Ru2TiMoSi4 [Pm] by SG4 (remark: doubtful: it includes the strain energy of another functional's geometry) => E_f -0.6 eV/atom
NiAu4Ag [P4/mmm, #123] by LDA => E_f 0.0 eV/atom
Cd6TeS5 [P1, #1] by optB88-vdW (remark: doubtful: it includes the strain energy of another functional's geometry) => E_f -0.6 eV/atom
RbCuSeTe2 [C2/c, #15] by PBEsol => E_f -0.4 eV/atom
Cu2HgCl3I [P1, #1] by r2SCAN => E_f -0.6 eV/atom
MnFeGa2 [Fm-3m, #225] by r2SCAN => E_f 0.0 eV/atom
Na3LiH4 [Pm-3m, #221] by PBEsol => E_f -0.2 eV/atom
Ti2TaRh [P4/mmm, #123] by rev-vdW-DF2 => E_f -0.4 eV/atom
Ca2AuSi [Fm-3m] by HSE06 => E_f -0.5 eV/atom
Sr2RuRhSi2 [P-4m2, #115] by mBEEF (remark: doubtful: it includes the strain energy of another functional's geometry) => E_f -0.7 eV/atom
TiNbCr4 [F-43m] by HSE06 => E_f 0.6 eV/atom
HfTaNbIr [F-43m] by r2SCAN => E_f -0.5 eV/atom
Cs2ZnCl3F2 [Amm2, #38] by LDA (remark: doubtful: it relaxed to a cell whose proportions differ from the given one's by over 8%) => E_f -2.0 eV/atom
Ba2FeAuN [P4/mmm, #123] by HSE06 => E_f -0.5 eV/atom
NaNO2 [Imm2, #44] by r²SCAN+D3(BJ) => E_f -1.0 eV/atom; vs experimental value: formation enthalpy -86.6 kcal/mol (298 K)
LiSO3F [C2/m, #12] by rev-vdW-DF2 (remark: doubtful: it includes the strain energy of another functional's geometry) => E_f -1.9 eV/atom
K2SiF2Cl4 [C2/m] by WC => E_f -2.2 eV/atom
BaMgCu2P2 [P-3m1, #164] by HSE06 => E_f -0.7 eV/atom
TaW2MoAs4 [Amm2] by r2SCAN => E_f -0.2 eV/atom
Mg4ZnO5 [I4/m, #87] by PBEsol => E_f -2.5 eV/atom
Ca3In2Al [Cmmm, #65] by PBEsol => E_f -0.4 eV/atom
TaNb2Ti2N5 [P3m1, #156] by BEEF-vdW => E_f -1.2 eV/atom
SrCd2H6 [P-31m, #162] by r2SCAN => E_f 0.0 eV/atom
MgCuF4 [P21/c, #14] by r2SCAN => E_f -2.8 eV/atom
CoPtNi2 [P4/mmm] by r2SCAN => E_f -0.1 eV/atom
PdZn2 [Fm-3m] by PBEsol => E_f -0.2 eV/atom
Zn6Se5S [P31m, #157] by r2SCAN => E_f -0.9 eV/atom
CaMg2CdO4 [Cmmm] by LDA (remark: doubtful: it includes the strain energy of another functional's geometry) => E_f -2.5 eV/atom
Cd3SSeTe [Cm, #8] by mBEEF => E_f -0.6 eV/atom
TiSe2 [P21/c] by r2SCAN => E_f -1.1 eV/atom
TiZrTa2Ge2 [I4mm, #107] by WC (remark: doubtful: it includes the strain energy of another functional's geometry) => E_f -0.6 eV/atom
Ba4Tl3InAs4 [Cm] by PBEsol => E_f -0.7 eV/atom